{"compound": "Mg2WO5", "space_group": "Cmcm", "method": "DFT-r2SCAN", "bulk over shear modulus": 2.12, "longitudinal sound speed [km/s]": 6.32, "transverse sound speed [km/s]": 3.40, "mean sound speed [km/s]": 3.80, "Debye temperature [K]": 494, "minimum lattice thermal conductivity [W/(m K)]": 1.4}
{"compound": "tetragonal KMnBr2F", "space_group": "P4/mmm", "method": "DFT-HSE06", "sizes of the largest moments within atomic spheres (Mn) [μB]": 4.09}
{"compound": "monoclinic C19H16BrP", "space_group": "P2_1", "method": "r2SCAN + SOC", "valence spin splitting [meV]": 0.00, "conduction spin splitting [meV]": 0.00}
{"compound": "triclinic TlV2(P2O7)2", "space_group": "P-1", "method": "DFT-HSE06", "computed least direct gap [eV]": 1.61, "computed band gap with spin-orbit coupling [eV]": 1.60}
{"compound": "tetragonal intermetallic Ti2CrRu", "space_group": "P4/mmm", "method": "DFT-r2SCAN", "states at the Fermi level per eV per atom of its element (Ti 3d)": 0.71, "states at the Fermi level per eV per atom of its element (Cr 3d)": 0.98, "states at the Fermi level per eV per atom of its element (Ru 4d)": 0.31}
{"compound": "rhombohedral intermetallic Y2FeAl3", "space_group": "R-3m", "method": "DFT-r2SCAN", "mean Bader charge (Y) [e]": 1.43, "mean Bader charge (Fe) [e]": -1.07, "mean Bader charge (Al) [e]": -0.59}
{"compound": "monoclinic C8H12I2Se", "space_group": "C2/c", "method": "r2SCAN+rVV10", "mean Bader basin volume (C) [Å³]": 8.1, "mean Bader basin volume (H) [Å³]": 6.4, "mean Bader basin volume (Se) [Å³]": 28.0, "mean Bader basin volume (I) [Å³]": 45.4}
{"compound": "orthorhombic LiCe2HO3", "space_group": "Immm", "method": "DFT-r2SCAN", "magnetisation [T]": 0.28}
{"compound": "monoclinic cerium ruthenium silicide (CeRuSi2)", "space_group": "P2_1/m", "method": "DFT-r2SCAN", "resistivity times mean free path along worst axis [×10⁻¹⁶ Ω m²]": 37.8}
{"compound": "trigonal rubidium calcium manganese bromide (Rb3CaMn2Br9)", "space_group": "P-3m1", "method": "DFT-HSE06", "sizes of the largest moments within atomic spheres (Mn) [μB]": 4.52}
{"compound": "orthorhombic intermetallic ScMg5", "space_group": "Cmmm", "method": "DFT-r2SCAN", "remark": "metallic, and in good metals electrons carry most of the heat", "bulk over shear modulus": 2.46, "longitudinal sound speed [km/s]": 5.73, "transverse sound speed [km/s]": 2.94, "mean sound speed [km/s]": 3.30, "Debye temperature [K]": 346, "minimum lattice thermal conductivity [W/(m K)]": 0.80}
{"compound": "cubic palladium silicide (PdSi64)", "space_group": "P-43m", "method": "DFT-r2SCAN", "mean Bader charge (Pd) [e]": -0.41, "mean Bader charge (Si) [e]": 0.01}
{"compound": "triclinic calcium iodide (CaI4)", "space_group": "P-1", "method": "r2SCAN+rVV10", "energy of formation [eV per atom]": -1.1}
{"compound": "Ca2Zn4InGa3", "space_group": "P-4m2", "method": "DFT-r2SCAN", "volume [Å³ per atom]": 20}
{"compound": "monoclinic silver manganese sulfide (Ag2MnS3)", "space_group": "Cc", "method": "DFT-r2SCAN", "site moments (Mn) [μB]": 3.29}
{"compound": "tetragonal Nb8PdSi2Sb4", "space_group": "I-42m", "method": "DFT-r2SCAN", "electrons per atom (filled shells, Nb 4d)": 4.4, "band centre from the Fermi level (filled shells, Nb 4d) [eV]": -2.69, "electrons per atom (filled shells, Pd 4d)": 9.4, "band centre from the Fermi level (filled shells, Pd 4d) [eV]": -3.68, "electrons per atom (filled shells, Si 3p)": 2.7, "band centre from the Fermi level (filled shells, Si 3p) [eV]": -4.54}
{"compound": "tetragonal intermetallic WNi2Zn", "space_group": "P4/mmm", "method": "DFT-r2SCAN", "mean Bader charge (W) [e]": 0.50, "mean Bader charge (Ni) [e]": -0.34, "mean Bader charge (Zn) [e]": 0.19}
{"compound": "triclinic intermetallic Ni3RhPd", "space_group": "P-1", "method": "DFT-r2SCAN", "net moment [μB per atom]": 0.8}
{"compound": "tetragonal SrCuSi4O10", "space_group": "P4/ncc", "method": "r2SCAN+U", "mean Bader basin volume (Sr) [Å³]": 16.9, "mean Bader basin volume (Cu) [Å³]": 13.6, "mean Bader basin volume (Si) [Å³]": 2.7, "mean Bader basin volume (O) [Å³]": 17.1}
{"compound": "orthorhombic intermetallic MgInSn3", "space_group": "Ama2", "method": "DFT-HSE06", "computed band gap [eV]": 0.0}
{"compound": "orthorhombic intermetallic Ba2RhIrIn4", "space_group": "Amm2", "method": "DFT-r2SCAN", "absorption of a small sphere in water (400 to 700 nm) [μm²/μm³]": 21, "absorption of a small sphere in water (700 to 1350 nm) [μm²/μm³]": 6.4}
{"compound": "hexagonal neodymium nickel gallium selenide (Nd3NiGaSe7)", "space_group": "P6_3", "method": "DFT-r2SCAN", "bulk over shear modulus": 2.01, "longitudinal sound speed [km/s]": 3.75, "transverse sound speed [km/s]": 2.05, "mean sound speed [km/s]": 2.29, "Debye temperature [K]": 234, "minimum lattice thermal conductivity [W/(m K)]": 0.51}
{"compound": "tetragonal barium palladium copper germanide (BaPdCuGe2)", "space_group": "I-4m2", "method": "DFT-r2SCAN", "density [g/cm³]": 7.06}
{"compound": "tetragonal intermetallic V3Cr2Al", "space_group": "P4/mmm", "method": "r2SCAN + SOC", "magnetic anisotropy constant [MJ/m³]": -0.54, "magnetic anisotropy energy [meV per magnetic atom]": -0.054}
{"compound": "MoFeIr2", "space_group": "I4/mmm", "method": "DFT-r2SCAN", "nearest neighbours (Fe–Ir) [Å]": 2.69, "nearest neighbours (Mo–Ir) [Å]": 2.69}
{"compound": "orthorhombic radium strontium tantalum oxide (RaSrTa2O7)", "space_group": "Immm", "method": "DFT-r2SCAN", "hole mass (along a) [m_e]": 0.92, "hole mass (along b) [m_e]": 13}
{"compound": "tetragonal intermetallic V2NiRh9", "space_group": "P4/mmm", "method": "DFT-r2SCAN", "mean Bader charge (V) [e]": 1.30, "mean Bader charge (Ni) [e]": 0.23, "mean Bader charge (Rh) [e]": -0.31}
{"compound": "orthorhombic intermetallic Ba5Sr2Mg", "space_group": "Pmc2_1", "method": "DFT-r2SCAN", "elastic constant (C11) [GPa]": 18.2, "elastic constant (C12) [GPa]": 7.3, "elastic constant (C13) [GPa]": 4.8, "elastic constant (C22) [GPa]": 13.4, "elastic constant (C23) [GPa]": 7.9, "elastic constant (C33) [GPa]": 15.4}
{"compound": "monoclinic rubidium gold scandium telluride (RbAuScTe3)", "space_group": "P2_1/m", "method": "r2SCAN+rVV10", "nearest neighbours (Au–Te) [Å]": 2.72, "nearest neighbours (Sc–Te) [Å]": 2.91, "nearest neighbours (Rb–Te) [Å]": 3.60}
{"compound": "tetragonal intermetallic Ti5Ru4Ir", "space_group": "P4/mmm", "method": "DFT-r2SCAN", "resistivity times mean free path along worst axis [×10⁻¹⁶ Ω m²]": 21.2, "spin polarisation of current [%]": 6}
{"compound": "trigonal magnesium mercury nickel fluoride (MgHgNiF6)", "space_group": "P-31c", "method": "r2SCAN+U", "mean spins with what they induce (Ni) [μB]": 2}
{"compound": "tetragonal intermetallic NbNiRhZn", "space_group": "I-4m2", "method": "DFT-r2SCAN", "unscreened plasma energy of free electrons [eV]": 1.98, "least unscreened plasma energy over polarisations [eV]": 1.79, "lowest plasmon [eV]": 14.38, "sunlight absorbed by an opaque piece [%]": 43, "daylight through a 10 nm film [%]": 14, "width of hyperbolic range [eV]": 0.00}